Simulation summary

cation-deficient wurtzite AlN with 2.08% of cation sites vacant to compensate Zr on 6.25% of cation sites, ε = -3% (biaxial), (0001) film, Al$_{44}$Zr$_3$N$_{48}$ SQS supercell, collective wurtzite-to-wurtzite inversion via the layered-hexagonal geometry by r²SCAN+rVV10 (remark: this method missed its lab check; real films switch at far lower fields) -> intrinsic coercive field from the path's steepest slope (forward) 44.0 MV/cm, intrinsic coercive field from the path's steepest slope (backward) 43.9 MV/cm